Calculated properties

Task: estimate the DFT-r2SCAN result for H$_\text{i}$ in ZrCuSiAs-type MnLaAsO (#129).
Answer: binding energy of a single interstitial H atom -0.82 eV, effective volume of one added hydrogen atom 1.5 Å3 and M$_{tot}$(host cell + one H atom) − M$_{tot}$(host cell) 1 μ_B